At the r²SCAN level, NbMn₂ Laves phase shows a product of resistivity and electron mean free path along the least favourable axis of 26.4 ×10⁻¹⁶ Ω m². According to r²SCAN, SrAg₂In [Pnma, No. 62] has a product of resistivity and electron mean free path along the least favourable axis of 51.5 ×10⁻¹⁶ Ω m².